## Ca12Hf5GeO24 [P2/m]
DFT-r2SCAN results
density: 5.62 g/cm^3
energy relative to the most stable decomposition products: 31 meV/atom
cohesive energy E_c: 6.45 eV/atom

## Ta4Ni20Po3TeSe4 [Amm2]
r2SCAN+rVV10 results
density: 9.64 g/cm^3
energy relative to the most stable decomposition products: 25 meV/atom
cohesive energy E_c: 5.03 eV/atom
electronic DOS g(E_F): 0.44 per eV per atom

## TaPd5Te [P4/mmm]
DFT-PBEsol results
density: 11.61 g/cm^3
energy relative to the most stable decomposition products: 98 meV/atom
electronic DOS g(E_F): 0.94 per eV per atom

## Ta3W2Sb2 [I4/mmm]
DFT-r2SCAN results
density: 13.44 g/cm^3
energy relative to the most stable decomposition products: 101 meV/atom
cohesive energy E_c: 6.48 eV/atom
electronic DOS g(E_F): 0.49 per eV per atom

## TiRu2Al5Si [C2]
DFT-r2SCAN results
density: 5.36 g/cm^3
cohesive energy E_c: 4.98 eV/atom
electronic DOS g(E_F): 0.445 per eV per atom

## hexagonal Mn3Ge [P63/mmc]
DFT-r2SCAN results
density: 7.22 g/cm^3
energy relative to the most stable decomposition products: 36 meV/atom
cohesive energy E_c: 3.51 eV/atom
electronic DOS g(E_F): 0.59 per eV per atom

## NbV27S48 [C2/m]
DFT-r2SCAN results
density: 3.67 g/cm^3
cohesive energy E_c: 4.75 eV/atom
electronic DOS g(E_F): 0.203 per eV per atom

## Sr4ThO2(O2)4 [I4/m]
DFT-r2SCAN results
density: 5.82 g/cm^3
energy relative to the most stable decomposition products: 176 meV/atom
cohesive energy E_c: 5.11 eV/atom

## Ca2Ge3 [P21/m]
DFT-r2SCAN results
density: 4.09 g/cm^3
energy relative to the most stable decomposition products: 7 meV/atom
cohesive energy E_c: 3.79 eV/atom
electronic DOS g(E_F): 0.21 per eV per atom

## SrZn2Ga2N4 [P4/m]
DFT-r2SCAN results
density: 6.11 g/cm^3
energy relative to the most stable decomposition products: 26 meV/atom
cohesive energy E_c: 3.79 eV/atom

## HoCuZn2O4 [P-3m1]
DFT-r2SCAN results
density: 6.62 g/cm^3
energy relative to the most stable decomposition products: 38 meV/atom

## HgZn37MnPtTe40 [Pm]
r2SCAN+rVV10 results
density: 5.85 g/cm^3
energy relative to the most stable decomposition products: 28 meV/atom
cohesive energy E_c: 2.66 eV/atom
electronic DOS g(E_F): 0.08 per eV per atom

## AgAl15O24 [R3]
DFT-r2SCAN results
density: 4.26 g/cm^3
energy relative to the most stable decomposition products: 55 meV/atom
cohesive energy E_c: 6.18 eV/atom

## Ir5Ge3 [I4/mcm]
DFT-r2SCAN results
density: 16.32 g/cm^3
energy relative to the most stable decomposition products: 372 meV/atom
cohesive energy E_c: 5.79 eV/atom
electronic DOS g(E_F): 0.67 per eV per atom

## Ga2Ti5N3 [R-3m]
DFT-r2SCAN results
density: 5.72 g/cm^3
energy relative to the most stable decomposition products: 13 meV/atom
cohesive energy E_c: 5.79 eV/atom
electronic DOS g(E_F): 0.56 per eV per atom

## BiZn7O3F13 [P-1]
r2SCAN+rVV10 results
density: 5.81 g/cm^3
energy relative to the most stable decomposition products: 42 meV/atom
cohesive energy E_c: 3.75 eV/atom

## Zr6GeTa2O18 [C2/c]
DFT-r2SCAN results
density: 6.45 g/cm^3
energy relative to the most stable decomposition products: 26 meV/atom
cohesive energy E_c: 7.26 eV/atom

## Ta8N13 [C2/m]
DFT-r2SCAN results
density: 10.22 g/cm^3
energy relative to the most stable decomposition products: 20 meV/atom
cohesive energy E_c: 7.25 eV/atom

## Hf4Au2Zn [I4/mmm]
DFT-r2SCAN results
density: 14.33 g/cm^3
energy relative to the most stable decomposition products: 45 meV/atom
cohesive energy E_c: 5.25 eV/atom
electronic DOS g(E_F): 0.67 per eV per atom

## Mg2Cd5Zn2S9 [C2]
r2SCAN+rVV10 results
density: 4.12 g/cm^3
energy relative to the most stable decomposition products: 20 meV/atom
cohesive energy E_c: 3.31 eV/atom

## Ag6SnF12 [R-3]
DFT-r2SCAN results
density: 5.74 g/cm^3
energy relative to the most stable decomposition products: 5 meV/atom
cohesive energy E_c: 3.25 eV/atom
electronic DOS g(E_F): 0.44 per eV per atom

## CsZr6Te2 [I4/mmm]
r2SCAN+rVV10 results
density: 6.56 g/cm^3
energy relative to the most stable decomposition products: 75 meV/atom
cohesive energy E_c: 5.17 eV/atom
electronic DOS g(E_F): 1.03 per eV per atom

## La2Ni2Ga [Immm]
DFT-r2SCAN results
density: 7.55 g/cm^3
energy relative to the most stable decomposition products: 24 meV/atom
cohesive energy E_c: 4.45 eV/atom
electronic DOS g(E_F): 0.70 per eV per atom

## Pd5AgSe [P4/mmm]
DFT-r2SCAN results
density: 10.53 g/cm^3
energy relative to the most stable decomposition products: 2 meV/atom
cohesive energy E_c: 3.84 eV/atom
electronic DOS g(E_F): 0.38 per eV per atom